First-principles data

transition-state theory on optB88-vdW//r²SCAN+rVV10 run on amorphous SiO2 with 4.1 OH per nm², reaction O-H* + AlH3(NMe3) → O-AlH2(NMe3)* + H2 (AlH3(NMe3) = trihydrido(trimethylamine)aluminium), 1.45 nm² cell, gas at 10 Pa (remark: r2SCAN+rVV10 missed its lab check on sticking probabilities; one patch of a glass that a learned potential made; the slab has a lower form) finished: log10 of the net turnover frequency in s⁻¹ at 150 °C, neglecting competing reactions = 4.4, log10 of the net turnover frequency in s⁻¹ at 250 °C, neglecting competing reactions = 4.4, log10 of the net turnover frequency in s⁻¹ at 350 °C, neglecting competing reactions = 4.3, log10 of the net turnover frequency in s⁻¹ at 450 °C, neglecting competing reactions = 4.3
transition-state theory on r²SCAN+rVV10 run on non-crystalline HfO2 with 6.7 surface OH groups per square nanometer, reaction O-H* + CoCp(CO)2 → O-Co(CO)2* + CpH (CoCp(CO)2 = dicarbonyl(cyclopentadienyl)cobalt), 1.19 nm² slab cell, gas phase at 10 Pa (remark: this method missed its lab check on sticking probabilities; one patch of a glass that a learned potential made; other bonds change too; the saddle may be that of another motion; with estimated vibrations) finished: log10 of the net turnover frequency in s⁻¹ at 150 °C, neglecting competing reactions = -13.2, log10 of the net turnover frequency in s⁻¹ at 250 °C, neglecting competing reactions = -10.8, log10 of the net turnover frequency in s⁻¹ at 350 °C, neglecting competing reactions = -9.2, log10 of the net turnover frequency in s⁻¹ at 450 °C, neglecting competing reactions = -8.0